1. La<sub>3</sub>TiAl<sub>2</sub>O<sub>9</sub> (Cmmm, orthorhombic): LDA density of states within about 0.4 eV of the Fermi level 0.307 states/eV per atom, spin polarisation near the Fermi level 19.80 %, largest spin moment on one atom 0.502 μB
2. ordered Cd<sub>0.5</sub>Hg<sub>0.5</sub>BeS<sub>2</sub> (P3m1, trigonal), -1.5% uniaxial strain along [0001]: PBEsol lowest optical phonon at the zone centre (negative if imaginary) 21.49 cm⁻¹
3. MnFe<sub>2</sub> (P-3m1, trigonal), -1.5% biaxial strain in the (0001) plane: PBE volume 11 Å³/atom
4. RbCd<sub>2</sub>AsSe (I-4m2, tetragonal): PET-OMAD-S (machine-learned potential) volume 33 Å³/atom
5. LaYAl<sub>2</sub>O<sub>6</sub> (I-42m, tetragonal), -3% biaxial strain in the (001) plane: PBE calculated band gap 3.4 eV
6. ScBi<sub>2</sub>GaO<sub>6</sub> (R3, rhombohedral): PBE volume 13 Å³/atom
7. GeSi<sub>2</sub> (P-3m1, trigonal), -2.4% biaxial strain in the (0001) plane: Tersoff (force field) volume 20 Å³/atom
8. TiSi<sub>2</sub>O<sub>6</sub> (C222, orthorhombic), at 6 GPa: PBEsol calculated smallest direct gap 4.487 eV
9. CuPt-type In<sub>0.5</sub>Ga<sub>0.5</sub>P: GW (G0W0 from PBE) calculated band gap 1.2 eV [experimental value: band gap 1.8 eV (spontaneously ordered sample, approximate value)]
10. Cr3Si-type Nb<sub>3</sub>Pt, +3% biaxial strain in the (111) plane: LDA density of states within about 0.2 eV of the Fermi level 1.229 states/eV per atom
11. Nb<sub>2</sub>NiSn<sub>2</sub> (Cmce, orthorhombic): PBE volume 20 Å³/atom
12. V<sub>3</sub>B<sub>4</sub> (Immm, orthorhombic), -2% biaxial strain in the (010) plane: r2SCAN density of states within about 0.2 eV of the Fermi level 0.381 states/eV per atom, energy relative to the unstrained cell 15.29 meV/atom, mean in-plane stress, positive in tension -14.74 GPa
13. ZnSiO<sub>3</sub> (zinc metasilicate) (C2/m, monoclinic), -1.5% uniaxial strain along [010]: rigid-ion Morse (force field) (remark: doubtful: it relaxed to a cell whose proportions differ from the given one's by over 8%) energy relative to the unstrained cell 1.412 meV/atom, uniaxial stress, positive in tension -2.882 GPa
14. tausonite (strontium titanate), +0.75% uniaxial strain along [111]: PBE energy relative to the unstrained cell 0.532 meV/atom, uniaxial stress, positive in tension 2.013 GPa
15. CdSc<sub>2</sub>O<sub>4</sub> (Fd-3m, cubic), on the lattice of CdGa2O4: PBEsol mean distance to the nearest neighbour 2.049 Å, mean distance from the Sc site to its 6 nearest neighbours 2.043 Å
16. Mg2TlGa (F-43m): PBE formation energy 0.1 eV/atom
17. ordered Ge<sub>0.5</sub>Si<sub>0.5</sub>O<sub>2</sub> (F-43m, cubic): PBEsol lattice constant a 7.688 Å, density 2.407 g/cm³, mean distance to the nearest neighbour 1.628 Å
18. cubic magnesium germanide: r2SCAN volume 21 Å³/atom
19. ordered In<sub>0.5</sub>Ga<sub>0.5</sub>P<sub>0.75</sub>Sb<sub>0.25</sub> (Amm2, orthorhombic), -0.8% uniaxial strain along [100]: PBE longest distance from P to its first shell of neighbours 2.594 Å, mean transverse strain 0.193 %
20. Cs<sub>3</sub>FBr<sub>2</sub> (P-6m2, hexagonal): LDA elastic constant C11 21.41 GPa, elastic constant C12 15.55 GPa, elastic constant C13 16.93 GPa, elastic constant C33 56.48 GPa, elastic constant C44 -45.97 GPa
21. ordered Ga<sub>0.5</sub>Al<sub>0.5</sub>As<sub>0.5</sub>Sb<sub>0.5</sub> (R3m, rhombohedral): PBE lowest optical phonon at the zone centre (negative if imaginary) 55.96 cm⁻¹
22. TaC (P63/mmc): PBE lowest optical phonon at the zone centre (negative if imaginary) 171.4 cm⁻¹
23. CsAuBr2Cl (Cm), +1% biaxial strain in the (100) plane: PET-OMat-S+D3(BJ) (machine-learned potential) volume 33 Å³/atom
24. BaSr2PAs (P4mm): PBE hole mass (harmonic mean over directions) 3.033 m_e